{"compound": "reaction SiH3N(CH3)2* → N(CH3)2* + SiH3* on Si-terminated C54-TiSi2(111) precovered with 3.9 (Cp) per nm²", "system": "surface cell area 1.82 nm²", "method": "optB88-vdW//rev-vdW-DF2", "remark": "the same calculation in rev-vdW-DF2 missed its lab check on clean surfaces' barriers; the layer has a lower arrangement that the search missed; the surface itself rearranges; the layer rearranges into a higher form than its reference, and a lower one may exist; getting through the layer probably has a higher barrier; it binds differently on the clean surface; the clean surface's cell may differ in width; the clean surface's value is doubtful", "difference in gas-referenced transition-state energy between the covered and clean surfaces (covered − clean) [eV]": 1.28}
{"compound": "TiN", "space_group": "Fm-3m", "system": "brittle cleavage along a (100) sheet of Ir solutes occupying Ti lattice sites, Ir coverage 2.79 nm⁻², i.e. 1 per 4 surface primitive cells, neutral supercell, 2.12 Å interplanar spacing at the cut, both fracture faces terminated by Ti and N", "method": "r2SCAN+rVV10 on r2SCAN geometries", "remark": "not checked against measurements; may depend on the slab's thickness", "relaxed ΔW_sep per Ir atom (bulk-to-surface E_seg, negative if embrittling) [eV]": -1.23, "relative change in relaxed work of separation with respect to the pure crystal [%]": -15.4, "Griffith work of fracture after relaxation (both fracture surfaces together) [J/m²]": 3.03}
{"compound": "GaAs", "space_group": "F-43m", "system": "Ti dopant on the Ga sublattice at the As-core Lomer dislocation (pure edge), Burgers vector 1/2⟨110⟩, line along ⟨110⟩, glide plane (001), core structure: 5/7 ring, one defect per 16.0 Å of line", "method": "HSE06 on r2SCAN geometries", "remark": "the same calculation in r2SCAN missed its lab check in Si; may be much too strong, as the cell's other dislocations add to the shear; includes the potential of a charged line, which depends on the cell; the crystal between the cell's cores is strongly sheared", "binding energy to the dislocation (positive = attractive) at a Fermi level 0.28 eV above the VBM [eV]": 0.47, "binding energy to the dislocation (positive = attractive) at a Fermi level 0.69 eV above the VBM [eV]": 0.83}
{"compound": "individual Ga atom on the (0001) surface of Ru", "method": "r2SCAN+rVV10", "remark": "the program warned about an electronic state", "d_min(adatom–Ru) at the saddle point of the lowest-energy hopping path [Å]": 2.43, "adatom height at the transition state of the easiest hop, relative to the clean surface's outermost atom [Å]": 1.96, "Bader charge at the saddle point of the lowest-barrier hop [e]": 0.28, "adatom spin moment magnitude (Hirshfeld) at the lowest-barrier hopping saddle point [μB]": 0.00}
{"compound": "Sr/Mo-codoped ZrO2 in the antipolar Pbca phase, 6.25 cation% Sr and 6.25 cation% Mo", "system": "no applied stress, one SQS realization with cell contents Zr28Sr2Mo2O64", "method": "r2SCAN+rVV10", "effective coordination number of Sr": 6.9, "mean bond length around Sr [Å]": 2.398, "effective coordination number of Zr": 6.7, "mean bond length around Zr [Å]": 2.147, "effective coordination number of Mo": 6.4, "mean bond length around Mo [Å]": 1.974}
{"compound": "amorphous indium gallium zinc oxide with an atomic ratio of In:Ga:Zn = 2:3:1", "system": "O atom (bonded to 1 In and 2 Ga at 1.85 to 2.27 Å), quenched, defect-free, sample ID 3", "method": "LAK on r2SCAN geometries", "remark": "such values missed their lab check; a learned potential made the glass", "¹⁷O quadrupole coupling C_Q (eQV_zz/h) [MHz]": 5.18}
{"compound": "interstitial O near the a-Al2O3/a-In3GaZn2O8 interface", "system": "2.9 Å into the amorphous Al2O3 from interface 2, bonded to 2 Al + 1 In at charge +2, bonded to 2 Al + 1 Zn at charge -2, Fermi level at the VBM of amorphous In3GaZn2O8, against O2 molecules", "method": "HSE", "remark": "one site in one model; its depth differs with its charge; not checked against measurements", "formation energy of the defect with charge q = -1 [eV]": 3.21}
{"compound": "rutile GeO2", "space_group": "P42/mnm", "system": "Ar migration by the interstitial mechanism, path: the lowest for long-range travel along one line, charge 0", "method": "r²SCAN", "remark": "not checked against measurements", "energy barrier to migration with the cell volume changed hydrostatically by -1.5% [eV]": 0.294, "energy barrier to migration with the cell volume changed hydrostatically by +1.5% [eV]": 0.213, "E_m at -2% biaxial (001) in-plane strain [eV]": 0.446, "E_m at +2% biaxial (001) in-plane strain [eV]": 0.212, "minimum hopping barrier among orientations at ε = -1% under uniaxial stress σ ∥ [100] [eV]": 0.215, "minimum hopping barrier among orientations at ε = +1% under uniaxial stress σ ∥ [100] [eV]": 0.192}
{"compound": "4H-SiC", "space_group": "P63mc", "system": "Ge on Si's site next to a vacancy of Si, on the quasi-cubic site of Si and the quasi-cubic site of Si, net spin 2 μB at charge -2 and 1 μB at charge -3", "method": "DD-r2SCAN", "remark": "the spin is unsure; the pair isn't bound at some charges", "(-2/-3) triple acceptor level above the valence band [eV]": 2.86, "(-2/-3) triple acceptor level below the conduction band [eV]": 0.64}
{"compound": "gaseous As(OH)", "system": "name: hydroxoarsenic", "method": "G0W0@ωB97X-D3(BJ)//ωB97X-D3(BJ)", "remark": "not checked against measurements", "electron binding energy of occupied level 7, numbered downward from the highest with degenerate levels taken together [eV]": 16.4, "electron binding energy of occupied level 8, numbered downward from the highest with degenerate levels taken together [eV]": 19.0, "electron binding energy of occupied level 9, numbered downward from the highest with degenerate levels taken together [eV]": 20.2, "electron binding energy of occupied level 10, numbered downward from the highest with degenerate levels taken together [eV]": 31.4}
{"compound": "Pt segregated at the Σ5 (210)[001] symmetric tilt grain boundary in bcc Mo", "system": "Mo substitutional site, 0.3 Å off the boundary plane, 1 solute/0.89 nm²", "method": "r²SCAN", "remark": "this method missed its lab check", "energy of the segregated solute minus that of the solute on a substitutional site in bulk Mo [eV]": -1.20}
{"compound": "bare GaN(10-10)", "system": "ordered monolayer of the carboxylic acid C9H18O2 (R-COOH → RCOO* + H*, R = octyl, H* on a surface anion), 2.43 molecules per nm², 2 per cell", "method": "BEEF-vdW on rev-vdW-DF2 geometries", "remark": "not checked against measurements", "energy of reaction per attached molecule starting from the unfunctionalised substrate and the gas (negative if downhill) [eV]": -3.63}
{"compound": "aqueous cleavage of the Ge-O bond of Ge(GeH3)3-OGeH3 (a cluster model of germanium's native oxide) by acid hydrolysis with H3O⁺", "system": "3 extra explicit H2O, [etchant] = 1 M, associative pathway", "method": "PBE0-D3(BJ)/SMD//B3LYP-D4", "remark": "this method missed its lab check; rough, as its top isn't a saddle", "Gibbs energy of activation at 25 °C taken as the largest increase from the reactants or any preceding minimum [kJ/mol]": 38.3, "log10 of the pseudo-first-order Eyring rate constant per bond in s⁻¹ at 25 °C and 1 mol/L etchant": 6.1}
{"compound": "surface dissociation step Al(C2H5)2Cl* + * → Al(C2H5)2* + Cl* on Al/Co-terminated CoAl(110)", "method": "harmonic transition-state theory on RPBE//rev-vdW-DF2", "log10 of the reactive sticking coefficient at 300 °C": -1.4}
{"compound": "gas-phase oxidative addition Rh(MeCp) + Cl2 → Rh(MeCp)Cl2", "method": "PW6B95-D3(BJ)//ωB97X-D3(BJ)", "remark": "the same calculation in ωB97M-V missed its lab check on transition metals' reaction enthalpies", "H(products) − H(reactants) at 298 K [kJ/mol]": -442.3}
{"compound": "Ta4N5", "space_group": "I4/m", "system": "Ge_Ta center", "method": "RPBE on r2SCAN geometries", "remark": "not checked against measurements", "solution energy of Ge relative to bulk Ge and bulk Ta [eV]": 4.44}
{"compound": "antipolar orthorhombic (Pbca) ZrO2 doped with 12.5 cat.% Ga, charge-compensated by oxygen vacancies on 3.12% of the O sites", "system": "on a (001) polar-phase template at +2% epitaxial strain, in its own energetically favored orientation, one Zr28Ga4O62 quasirandom configuration", "method": "r2SCAN+rVV10", "effective coordination number of Ga": 5.4, "mean bond length around Ga [Å]": 2.023, "effective coordination number of Zr": 6.5, "mean bond length around Zr [Å]": 2.152, "effective coordination number of O": 3.3, "mean bond length around O [Å]": 2.134}
{"compound": "Ge(100)-(2×1) passivated with one Cl per dimer atom (two per dimer)", "system": "etch step Br(g) → Br (on the site's own Ge), with none of the surface's bonds parted (the first reaction of Br• near the Ge-Ge dimer bond of (*Ge)2(*GeCl)GeCl), 1.28 nm² surface cell", "method": "RPBE//r2SCAN+rVV10", "remark": "r2SCAN+rVV10 missed its lab check on barriers; a barrierless path may exist; another bond may react more easily; its electronic state is in doubt; semilocal DFT tends to lower or remove radicals' barriers; the etchant has already bound at the start; the saddle may be that of another motion; without the halogen atom's spin-orbit coupling", "energy of the TS referenced to the separated reactants [eV]": -0.35}
{"compound": "SrF2(111)", "system": "reaction Sr* + CO(g) → Sr(CO)* at a top Sr atom (originally bonded to 7 F), 1.29 nm² surface cell", "method": "rev-vdW-DF2//r2SCAN+rVV10", "remark": "not checked against measurements", "reaction energy ΔE for taking up the ligand [eV]": -0.20}
{"compound": "monoclinic HfO2", "space_group": "P2_1/c", "system": "Ti_Hf–N_i, total magnetic moment 0 μB for q = +3 and 1 μB for q = +2, metastable configuration at q = +3", "method": "HISS", "remark": "from an extrapolated curve; such barriers missed their lab check, and real ones can be far lower", "classical barrier to electron trapping by the defect in charge state +3, from configuration-coordinate curves [eV]": 1.98}
{"compound": "decomposition of SiCl2* to SiCl* + Cl* over silicon-terminated Mo3Si(110) with preadsorbed nitrogen (14.8 atoms/nm²)", "system": "surface cell area 1.35 nm²", "method": "RPBE//rev-vdW-DF2", "remark": "the surface itself rearranges; the layer has a lower arrangement that the search missed; may include a further rebuilding of the surface", "activation energy (E_a) relative to the adsorbed reactant state [eV]": 0.71}
{"compound": "Rh", "space_group": "Fm-3m", "system": "interstitial N-N pair, pair at 2.88 Å in a cell of 108 lattice sites, bridged by 2 host atoms, 6 Rh in the first shell of each N", "method": "PBEsol on rescaled r2SCAN geometries", "remark": "not checked against measurements", "binding energy of the complex (positive if association is favoured) [eV]": -0.246}
{"compound": "zinc-blende SiGe", "system": "Ag_Si center, an ordered alloy, charge +1, spin 1, about Cs symmetry, nucleus: Si with 4 Ge at 2.38 to 2.40 Å, 6.21 Å from the atom with the most spin, mean of 2 alike", "method": "DD-PBE0 on HSE06 geometries", "remark": "the isotropic part lacks core polarization", "isotropic hyperfine interaction with the ²⁹Si nucleus [MHz]": -2.55, "anisotropic ²⁹Si hyperfine constant b (A∥ = a + 2b) [MHz]": -1.99}
{"compound": "prereaction complex for the ligand exchange Ta(CH3)3Cl2(g) + Zn(C2H5)2(g) → Ta(C2H5)(CH3)2Cl2(g) + Zn(C2H5)(CH3)(g)", "system": "spin singlet", "method": "ωB97M-V//ωB97X-D3(BJ)", "remark": "not checked against measurements", "ΔH(298 K) relative to separated reactants [kJ/mol]": -14.1}
{"compound": "Ni2Si", "space_group": "Pnma", "system": "Pt migration by the vacancy mechanism, on Ni's site, paired with a vacancy of Ni, axes b < a < c", "method": "optB86b-vdW on r2SCAN geometries", "remark": "not checked against measurements; activation energies built on it missed their lab check", "migration energy along [010] [eV]": 1.30, "upper limit of the migration energy within the (100) plane [eV]": 1.35, "E_m (3D), upper bound [eV]": 1.62, "highest saddle-point energy for solute jumps, relative to the most stable solute–vacancy pair [eV]": 1.00}
{"compound": "amorphous indium gallium zinc oxide with an atomic ratio of In:Ga:Zn = 1:2:1", "system": "O atom (neighbours Ga at 1.79 Å (which has 4 O), Ga at 1.92 Å (4 O), In at 2.10 Å (6 O); 3.71 Å from the defect) at an O vacancy holding one H (charge -1; as H on metal; the missing O was bonded to 1 In and 2 Ga; nearest metals Ga at 1.9 Å, Ga at 1.9 Å, Zn at 3.0 Å, Ga at 3.1 Å and Ga at 3.2 Å)", "method": "HSE06 on r2SCAN geometries", "remark": "such values missed their lab check; a learned potential made the glass; it may ionize in a larger cell; metals trap two of the electrons, and in HSE06 such forms are almost never as stable as charge +1; includes a lasting rearrangement of the glass", "¹⁷O quadrupole coupling C_Q (eQV_zz/h) [MHz]": 4.37, "electric field gradient asymmetry parameter": 0.52}
{"compound": "gaseous Cu(nacnac)(OH2)", "system": "name: aqua(N,N'-dimethyl-2,4-pentanediiminato)copper", "method": "binary-encounter-Bethe (BEB) theory on G0W0 levels//ωB97X-D3(BJ)", "remark": "not checked against measurements", "electron-impact ionisation rate coefficient for Maxwellian electrons at kT = 2 eV [m³/s]": 2.2e-15, "electron-impact ionisation rate coefficient for Maxwellian electrons at kT = 3 eV [m³/s]": 1.1e-14, "electron-impact ionisation rate coefficient for Maxwellian electrons at kT = 5 eV [m³/s]": 5.4e-14, "electron-impact ionisation rate coefficient for Maxwellian electrons at kT = 10 eV [m³/s]": 2.4e-13}
{"compound": "thermal ALD of NiAl on Al-terminated NiAl(100) from Ni(tmeda)Cl2, then AlI3, then H2", "system": "doses: 10 Pa for 2 s then 100 Pa for 10 s then 100 Pa for 10 s, with 5 s purges, tmeda: tetramethylethylenediamine", "method": "a mean-field microkinetic model on RPBE//rev-vdW-DF2 (worse than guessing on published processes)", "remark": "this model missed its lab check; growth from the precursor alone may be false; the precursor already loosens a ligand as it lands; the model has no sink for the precursor's carbon, so any that stays limits growth; the precursor may be bound too weakly, as this method favours another spin; no growth of NiAl; that may be false, as this functional puts deposition too far uphill; not yet steady", "net Al GPC at 100 °C [atoms/nm²]": 0.00, "net Ni GPC at 100 °C [atoms/nm²]": 0.011}
{"compound": "interstitial Be in fluorinated silica glass (SiOF) containing 7% F", "system": "average of the lowest-energy sites of the cells", "method": "r²SCAN", "remark": "not checked against measurements; the glass is a bond-switching model", "(+2/0) transition level above the valence band [eV]": 2.87}
{"compound": "bare Ir(111) surface", "system": "ordered monolayer of the alkyne C12H5F17 (R-C≡CH → RCC* + ½ H2, R = 1H,1H,2H,2H-perfluorodecyl), 1-molecule cell, 2.62 molecules/nm²", "method": "r2SCAN+rVV10 on rev-vdW-DF2 geometries", "remark": "not checked against measurements; a thicker slab probably binds a little more strongly", "energy of reaction per attached molecule starting from the unfunctionalised substrate and the gas (negative if downhill) [eV]": -2.91}
{"compound": "aqueous half-reaction [As(HPO4)(OH)4]⁻ + 2 e⁻ ⇌ [AsO(PO4)(OH)]³⁻ + 2 H2O", "system": "ligand, in any protonation state: phosphate", "method": "ωB97M-V/C-PCM//B3LYP-D4 with no outer waters and a literature proton hydration energy", "remark": "the same calculation in ωB97M-V/SMD missed its lab check", "standard electrode potential relative to the standard hydrogen electrode (SHE) [V]": -0.33}
{"compound": "Si dangling bond (backed by three C) with added NH2 near the interface of nitrided SiO2 on the polar faces of 4H-SiC", "system": "0.7 Å from interface 1 into the 4H-SiC, Si-face (0001) 4H-SiC in contact with nitrided SiO2", "method": "HSE", "remark": "one site in one model; the passivant also bonds to other atoms; its rebonding leaves an atom further out short of a bond; its depth differs with its charge", "net spin magnetic moment in charge state +2 [μB]": 0.00}